First-principles data

Within r2SCAN, Ca1 Ni1 Si2 in Cmcm is found to have an unscreened plasma energy of the conduction electrons of 5.04 eV, a lowest principal unscreened plasma frequency of 4.09 eV, a lowest-energy plasmon of 16.01 eV, a Q$_{LSP}$ (−ε′/ε″) at 633 nm of 0.06, a solar absorptance at zero transmittance of 45 % and a visible light transmission (VLT) through a 10 nm film of 41 %.
Ge1 O8 P2 Sr1 in C2/m was studied in r2SCAN, where its average Bader volume of Sr equals 17.5 Å3, its average Bader volume of Ge equals 5.7 Å3, its average Bader volume of P equals 2.8 Å3 and its average Bader volume of O equals 14.6 Å3.
Al1 Ir1 Y4 in F$\bar{4}$3m was studied in r2SCAN, where its DOS at E$_F$ with SOC equals 0.64 per eV per atom and its cohesive energy with SOC equals 4.95 eV/atom.
Cs1 Sn1 Te3 Y1 in P2$_1$/m was studied in r2SCAN+rVV10 shifted to the HSE06 gap, where its static refractive index n(0) equals 2.82, its optical dielectric constant equals 7.98, its optical constant n at 589 nm equals 2.98, its long-wavelength refractive-index anisotropy equals 0.533, its birefringence value (Δn) at λ = 589 nm equals 0.512 and its photon energy hν at the 1 per micron onset of direct absorption equals 1.48 eV.
Within r2SCAN, Hf2 N3 Sc1 in P$\bar{3}$m1 is found to have an unscreened plasma energy of the conduction electrons of 7.09 eV, a lowest principal unscreened plasma frequency of 6.29 eV, a lowest-energy plasmon of 2.81 eV, a transparency window width above the plasmon energy of 0.18 eV, a Q$_{LSP}$ (−ε′/ε″) at 633 nm of 6.7 and a solar absorptance at zero transmittance of 18 %.
Within r2SCAN, Ir1 Ni5 in P$\bar{6}$2m is found to have a relative change in magnetic moment per unit volumetric strain, (dM/M)/(dV/V) of 0.66 and a B of 240 GPa.
RhSeF in P3m1 was studied in r2SCAN+rVV10, where its main component V$_{zz}$ of the EFG tensor at Rh equals -0.68 ×10²¹ V/m², its electric field gradient asymmetry η at the rhodium nucleus equals 0.00, its main component V$_{zz}$ of the EFG tensor at Se equals -20.5 ×10²¹ V/m², its electric field gradient asymmetry η at the selenium nucleus equals 0.00, its main component V$_{zz}$ of the EFG tensor at F equals -2.60 ×10²¹ V/m² and its electric field gradient asymmetry η at the fluorine nucleus equals 0.00.
Within r2SCAN, Nb1 O6 Ra1 Sr1 Y1 in C2/c is found to have a main component V$_{zz}$ of the EFG tensor at Ra of 4.57 ×10²¹ V/m², an electric field gradient asymmetry η at the radium nucleus of 0.31, a main component V$_{zz}$ of the EFG tensor at Sr of -5.24 ×10²¹ V/m², an electric field gradient asymmetry η at the strontium nucleus of 0.42, a magnitude of C$_Q$(Sr) of 38.6 MHz and a highest-frequency Sr NQR line of 6.35 MHz.
Within r2SCAN, Cu1 Mg1 Ru2 Y4 in R$\bar{3}$m is found to have a closest Y–Cu contact distance of 2.91 angstrom, a closest Y–Ru contact distance of 2.97 angstrom and a closest Y–Mg contact distance of 3.06 angstrom.
Within r2SCAN, ordered Sr$_{0.75}$Ca$_{0.25}$Mg in P4/mmm is found to have a hyperbolic window width of 0.00 eV and an interband ε$_2$ averaged over 800–2500 nm of 14.
Pd3CrS4 in P-43m was studied in r2SCAN, where its density of states at the Fermi level equals 0.65 per eV per atom.
Within r2SCAN, Ir1 Na3 O8 Pd3 in C2/m is found to have an energy above hull (E$_{hull}$) of 64 meV/atom, a cohesive energy E$_c$ of 4.04 eV/atom, a D$_{calc}$ of 6.14 g/cm^3 and a formation energy E$_f$ calculated with spin–orbit coupling (SOC) of -1.023 eV/atom.